DFT results

| Crystal | Case | Functional | Remark | Energy of the transition state relative to the neutral site alone and a free H atom [eV] |
|---|---|---|---|---|
| regular Si-N bond near the interface of Si3N4 on the polar faces of Al0.25Ga0.75N | 1.1 Å into the amorphous Si3N4 from interface 2, the N face, (000-1), of Al0.25Ga0.75N against Si3N4, total charge 0, reaction: among the atoms of Si-N + a free H atom, a step that forms N-H | r²SCAN+rVV10 | one path at one site in one model; a more direct path may be much lower; an end point may not be fully relaxed; more than one step, with one saddle converged; not checked against measurements | -0.46 |
| intact Si–O bond near the amorphous Y2O3/amorphous SiO2 interface | 0.7 Å into the amorphous SiO2 from interface 1, total charge 0, reaction: among the atoms of Si-O + a free H atom, a step that breaks Y-O, Y-O and Si-O and forms Y-O, Y-O, Y-O and O-H | r²SCAN+rVV10 | one path at one site in one model; a more direct path may be much lower; an end point may not be fully relaxed; may include a change elsewhere in the stack; not checked against measurements | 1.05 |